* cubic Mo5Ta7W4 [P-43m]: MS2 reflectivity at 589 nm 54.04 %, refractive index at 589 nm 3.143, extinction coefficient k at 589 nm 3.192, extinction coefficient k at 193 nm 3.498
* tetragonal Al3CuPt2 [P4/mmm]: PBEsol reflectivity at 589 nm 63.44 %, refractive index at 589 nm 2.604, extinction coefficient k at 589 nm 3.937, refractive index at 193 nm 1.847, extinction coefficient k at 193 nm 1.982
* monoclinic IPZn [P2_1/m]: r2SCAN+D3(BJ) reflectivity at 589 nm 20.11 %, refractive index at 589 nm 2.621, extinction coefficient k at 589 nm 0.109, refractive index at 193 nm 1.788, extinction coefficient k at 193 nm 1.807
* Sr2Sn3O8 [C2/m]: HSE06+BSE reflectivity at 589 nm 10.37 %, refractive index at 589 nm 1.950
* tetragonal Al4NiRh3 [P4/mmm]: SCAN reflectivity at 589 nm 47.71 %, refractive index at 589 nm 2.599, extinction coefficient k at 589 nm 2.632, refractive index at 193 nm 2.406, extinction coefficient k at 193 nm 1.677
* monoclinic Se2Sn3TaTe6 [Pm]: rev-vdW-DF2 (remark: doubtful) reflectivity at 589 nm 43.67 %, refractive index at 589 nm 2.958
* cubic CdMg7Si4 [P-43m]: MS-PBEl reflectivity at 589 nm 48.21 %, refractive index at 589 nm 5.488, extinction coefficient k at 589 nm 0.545, refractive index at 193 nm 0.483, extinction coefficient k at 193 nm 2.133
* monoclinic Al2Cd4Fe [C2/m]: r2SCAN reflectivity at 589 nm 66.28 %, refractive index at 589 nm 3.422, extinction coefficient k at 589 nm 4.588, refractive index at 193 nm 0.409, extinction coefficient k at 193 nm 1.929
* RuPt7Al8 [Pm-3m]: r2SCAN (remark: doubtful) reflectivity at 589 nm 48.87 %, refractive index at 589 nm 1.800, extinction coefficient k at 589 nm 2.498
* cubic Cd2Si [Fm-3m]: SCAN reflectivity at 589 nm 55.61 %, extinction coefficient k at 589 nm 3.346, extinction coefficient k at 193 nm 1.921
* trigonal CSi [P3m1], Be_Si defect (site 1 of 5), 20% Be: LDA reflectivity at 589 nm 31.82 %, refractive index at 589 nm 1.312, extinction coefficient k at 589 nm 1.534, refractive index at 193 nm 3.416, extinction coefficient k at 193 nm 1.551
* GaInSbAs [P1]: PBEsol reflectivity at 589 nm 42.32 %, refractive index at 589 nm 3.933, extinction coefficient k at 589 nm 1.715, refractive index at 193 nm 0.805, extinction coefficient k at 193 nm 2.244
* hexagonal-diamond Ge [P6_3/mmc], Be_Ge defect, 25% Be: PBEsol reflectivity at 589 nm 24.80 %, refractive index at 589 nm 2.209, extinction coefficient k at 589 nm 1.205, refractive index at 193 nm 0.997, extinction coefficient k at 193 nm 2.370
* tetragonal AsCuGa2S2 [I-4m2]: r2SCAN reflectivity at 589 nm 26.52 %, refractive index at 589 nm 3.058, extinction coefficient k at 589 nm 0.423, refractive index at 193 nm 2.364, extinction coefficient k at 193 nm 2.584
* rhombohedral BiSe3Sn [R-3]: rev-vdW-DF2 reflectivity at 589 nm 44.13 %, refractive index at 589 nm 4.309, extinction coefficient k at 589 nm 1.632, refractive index at 193 nm 1.178, extinction coefficient k at 193 nm 2.154
* cubic NiRh2S4 [Fd-3m]: OFR2 reflectivity at 589 nm 47.87 %, refractive index at 589 nm 3.938, extinction coefficient k at 589 nm 2.415, refractive index at 193 nm 1.688, extinction coefficient k at 193 nm 1.620
* GeSiN2O [Cc], Ga substituting for Si, 25% Ga: r2SCAN reflectivity at 589 nm 7.777 %, refractive index at 589 nm 1.764, extinction coefficient k at 589 nm 0.106, refractive index at 193 nm 2.345, extinction coefficient k at 193 nm 0.467
* monoclinic AgB2BaS6Sr [Cm]: r2SCAN reflectivity at 589 nm 9.838 %, refractive index at 589 nm 1.875, extinction coefficient k at 589 nm 0.230, refractive index at 193 nm 2.386, extinction coefficient k at 193 nm 1.283
* cubic diamond (C), Se_C defect, 1 in 54: WC (remark: doubtful) reflectivity at 589 nm 4.657 %, refractive index at 589 nm 1.348, extinction coefficient k at 589 nm 0.377, refractive index at 193 nm 2.995, extinction coefficient k at 193 nm 0.516
* tetragonal Au3GaSr [P4/nmm]: r2SCAN reflectivity at 589 nm 60.21 %, refractive index at 589 nm 2.150, extinction coefficient k at 589 nm 3.420, extinction coefficient k at 193 nm 1.449
* hexagonal Al3PtTi2 [P6_3/mmc]: r2SCAN reflectivity at 589 nm 54.32 %, refractive index at 589 nm 3.231, extinction coefficient k at 589 nm 3.224, refractive index at 193 nm 1.564, extinction coefficient k at 193 nm 2.505
* WTlO4 [Cmmm]: r2SCAN reflectivity at 589 nm 23.47 %, refractive index at 589 nm 2.666, extinction coefficient k at 589 nm 0.703, refractive index at 193 nm 1.456, extinction coefficient k at 193 nm 1.148
* monoclinic BeCuSeTe [Cc]: PBEsol reflectivity at 589 nm 7.919 %, refractive index at 589 nm 1.486, extinction coefficient k at 589 nm 0.524, refractive index at 193 nm 2.078, extinction coefficient k at 193 nm 2.085
* GdCu4In [F-43m], Ca substituting for Gd, 1 in 4: r2SCAN reflectivity at 589 nm 74.77 %, refractive index at 589 nm 2.910, extinction coefficient k at 589 nm 5.555, refractive index at 193 nm 0.980, extinction coefficient k at 193 nm 2.083